At the DD-r2SCAN level, a native zirconium interstitial in monoclinic zirconium(IV) oxide (lowest formation energy configuration for each q) (remark: not checked against measurements) shows a V$_{rel}$ (q = +2, E$_F$ = VBM) of 15.4 Å³, a relaxation volume (charge state +2, electron reservoir at the CBM) of 16.0 Å³, a sensitivity of the defect formation energy to biaxial tensile strain in the (001) plane, charge state +2, electron chemical potential at the VBM of -147 meV/% and a formation energy change per unit tensile strain under [100] uniaxial stress, q = +2, E$_F$ at the valence band maximum of -5 meV/%.
At the HSE06 on r2SCAN geometries level, an O atom (bonded to 2 In and 1 Ga; 2.52 Å from the defect) at an O vacancy holding one H (charge +1; as H on metal; the missing O was bonded to 1 In, 1 Ga and 2 Zn; nearest metals In at 1.9 Å, Zn at 2.0 Å, Zn at 2.1 Å, Ga at 2.2 Å and Ga at 3.6 Å) in amorphous In-Ga-Zn oxide (In:Ga:Zn = 2:1:1) (remark: such values missed their lab check; a learned potential made the glass) shows a ¹⁷O quadrupole coupling constant (C_Q) of -4.15 MHz.
At the ωB97M-V//ωB97X-D3(BJ) level, the gas-phase dissociative ionization e⁻ + Me2C=CH2 → CH3CCH2 + CH3⁺ + 2 e⁻ (parent molecule: isobutene) shows a thermochemical threshold at 0 K of 13.97 eV.
At the HSE06 level, Sb on Si's site next to Zn on Si's site in diamond cubic Si in Fd-3m (charge 0, spin 1/2, about Cs symmetry, nucleus: Si with 4 Si at 2.36 to 2.37 Å, 2.36 Å from the atom with the most spin, mean of 2 alike) (remark: probably depends on the cell's size; the isotropic part lacks core polarization) shows a Fermi-contact hyperfine coupling a for silicon-29 of -5.87 MHz and a b(²⁹Si) (A∥ = a + 2b) of -4.93 MHz.